compound  space group  case  method  remark  result
Li$_2$BaPt$_3$  #191  -  r²SCAN  -  magnetic moment 0.00 μB per atom
TlSe-type TlInS$_2$  #140  (110) facet  r²SCAN+rVV10  may be polar  surface energy 0.81 J/m2
ZnInGaO$_4$  #10  -  r²SCAN  -  heat of formation -1.89 eV/atom
Cu$_3$Cd$_2$Al$_3$Te$_6$Se$_2$  #3  -  r²SCAN  -  shear modulus μ 23 GPa; Young's modulus E 60 GPa
TaSbO$_4$F$_2$  #62  -  r²SCAN+rVV10  -  calculated density 5.79 g/cm3; formation energy ΔE$_{cp}$ relative to the most competing phases 28 meV/atom; cohesive energy E$_c$ 5.56 eV/atom
Ca$_2$YNiGa$_3$  #44  -  GGA-PBEsol  -  atomic volume 21.7 A^3/atom
SrO$_2$  #139  -  r²SCAN+rVV10  -  formation energy ΔE$_{cp}$ relative to the most competing phases -112 meV/atom
orthorhombic ErRu2H5  Cmmm, No. 65  -  r²SCAN  -  heat of formation -0.25 eV/atom
pyrochlore Y$_2$Ti$_2$O$_7$  -  -  r²SCAN  -  stabilisation energy of the self-trapped hole relative to the delocalised hole 0.41 eV; depth of the in-gap state of the self-trapped hole 1.44 eV
MgBi$_2$  #12  -  r²SCAN+rVV10  -  calculated density 8.55 g/cm3; formation energy ΔE$_{cp}$ relative to the most competing phases 125 meV/atom; cohesive energy E$_c$ 2.35 eV/atom; D(E$_F$) 0.40 per eV per atom
Be$_3$TaN$_3$  #187  -  HSE06  -  calculated band gap 2.15 eV
Cu2AlBTe4  I-4  interstitial H  the study of a defect (r²SCAN, against HSE06's band edges)  -  defect formation enthalpy at mid-gap E$_F$ under the growth conditions most favourable to the defect 0.85 eV
rhombohedral MgCoTi2O6  R3, No. 146  -  HSE06  -  magnetic moment 0.00 μB per atom
NaLa$_2$CoO$_6$  #14  -  HSE06  -  calculated band gap 2.17 eV
Mn$_4$VN$_5$  #194  -  r²SCAN  -  heat of formation -0.69 eV/atom
Li$_{16}$Zn$_8$Ge$_8$O$_{31}$(O$_2$)  #1  -  HSE06  -  calculated band gap 4.24 eV